## GaLuTe3 [No. 36]
HSE06+D3(BJ) results
atomic volume: 31.2 Å³ per atom

## InNbTi2 [No. 123]
r²SCAN+D3(BJ)-ATM results
atomic volume: 18.1 Å³ per atom

## TaNb2 [No. 12], under uniaxial strain of +0.5% in the [100] direction
r²SCAN+SOC results
atomic volume: 18.0 Å³ per atom

## ZnCuPtSr [No. 160]
vdW-DF3-opt2 results
atomic volume: 21.0 Å³ per atom